According to GGA-PBEsol, YInAlN3 (space group C2/m, monoclinic) has a calculated E_gap of 1.50 eV.
According to GGA-PBE, HfZrNb2N4 (space group Pmm2) has an average DOS within approximately ±0.2 eV of the Fermi level of 0.368 states/eV per atom.
At the GGA-PBE level, B19 WIr shows a formation energy from the elements of -0.31 eV per atom.
At the rev-vdW-DF2 level, 1T-HfS2 (space group P-3m1) shows a lowest optical-branch frequency at the BZ center (negative for an imaginary mode) of 148.9 cm^-1.
At the r²SCAN level, CsCeO2 (space group P4/mmm) (-1% uniaxial strain along [001]) shows an avg. Fermi velocity vF of 1.275 10⁵ m/s and a maximum spin magnetic moment on a single atom of 0.523 Bohr magnetons.
At the DFT-LDA level, Cd2C (space group Fm-3m, cubic) shows a cell volume per atom of 15.7 Å³/atom.
According to rigid-ion Morse (force field), LiAlSn2O6 (space group R3, rhombohedral) has a B0 of 170 GPa.
At the PET-MAD-S 1.6+D3(BJ) (machine-learned potential) level, ordered In0.5Ga0.5S (space group R3m, rhombohedral) shows a B0 of 35 GPa.
At the WC level, WC-type NbN (space group P-6m2) shows an average DOS within approximately ±0.2 eV of the Fermi level of 0.117 states/eV per atom.
At the GGA-PBE level, Ni4Sn3Sb9 (space group Cm, monoclinic) shows a maximum spin magnetic moment on a single atom of 0.000 Bohr magnetons.
According to HSE06@PBE, PbZrO3 (lead(II) zirconate) (space group Amm2, orthorhombic) (+2% equibiaxial strain in (001)) has a calculated E_gap of 3.68 eV.
According to GGA-PBEsol, Ba3ZrTi2O9 (space group P4mm, tetragonal) (pressurized to 15 GPa) has an a of 3.960 Å, a unit cell dimension c of 11.79 Å, a density ρ of 6.674 g/cc, an average nearest-neighbour interatomic distance of 2.108 Å, a shortest O–neighbor distance in the first coordination shell of 1.896 Å and a maximum first-shell bond length around oxygen of 2.078 Å.
According to GGA-PBEsol, ordered AlP0.75Sb0.25 (space group Amm2, orthorhombic) has a hole effective mass mh* harmonically averaged over directions of 0.258 mₑ.
According to r²SCAN, RbK2Mn2F7 (space group I4/mmm, tetragonal) (+1% equibiaxial strain in (001)) (remark: not the ground state) has a cell volume per atom of 16.1 Å³/atom.
At the PBE0@PBE level, Ba4HfO6 (space group R-3c, rhombohedral) (+0.5% equibiaxial strain in (0001)) shows a calculated direct gap Eg,dir of 5.366 eV.
According to HSE06@PBE, RbKPtI6 (space group F-43m) (+1.5% uniaxial strain along [111], other dimensions held) has a calculated direct gap Eg,dir of 1.024 eV.
According to GGA-PBEsol, HfSi5N8 (space group F-43m, cubic) has a density ρ of 5.601 g/cc, an average nearest-neighbour interatomic distance of 1.858 Å, an a of 7.995 Å and an average nearest-neighbor distance at the 4-coordinate Hf site of 1.961 Å.
At the PBEsol+D3(BJ) level, B3AlN3As (space group P3m1, trigonal) (remark: doubtful: it includes the strain energy of another functional's geometry) shows a formation energy from the elements of -0.89 eV per atom.
At the PBE+D3(BJ) level, HfPt3Te8 (space group C2/m, monoclinic) shows an average DOS within approximately ±0.4 eV of the Fermi level of 0.414 states/eV per atom, an arithmetic mean of the Voigt and Reuss shear moduli of 23.05 GPa, a polycrystalline Young's modulus (Hill) of 60.52 GPa and a Voigt-Reuss-Hill Poisson ratio ν_VRH of 0.312.
According to r²SCAN, ScInO3 (space group Pm-3m, cubic) has an average DOS within approximately ±0.2 eV of the Fermi level of 0.403 states/eV per atom.
At the GGA-PBE level, CsLuAg8Sb4 (space group C2/m) shows a density ρ of 8.151 g/cc, an average nearest-neighbour interatomic distance of 2.902 Å, an a of 17.79 Å, a length of lattice vector b of 4.498 Å, a unit cell dimension c of 8.924 Å and a cell angle beta (conventional cell) of 108.9 deg.
At the GGA-PBE level, In2GaS3 (space group Immm, orthorhombic) (+0.75% equibiaxial strain in (001)) shows a maximum first-shell bond length around sulfur of 2.883 Å and a strain along the (001) plane normal of -0.611 %.
At the PET-OMat-S (machine-learned potential) level, V2S5 (vanadium(V) sulfide) (space group Cmmm, orthorhombic) (relaxed from Cmmm) shows a formation energy from the elements of -0.39 eV per atom.
At the GGA-PBEsol level, B2 osmium monosilicide shows an a of 2.938 Å, a density ρ of 14.29 g/cc, an average nearest-neighbour interatomic distance of 2.545 Å, a shortest Si–neighbor distance in the first coordination shell of 2.545 Å and a maximum first-shell bond length around silicon of 2.545 Å. In experiments on OsSi (Pm-3m), a = 2.96 Å (B2) and the density is 13.98 g/cm³ (CsCl type).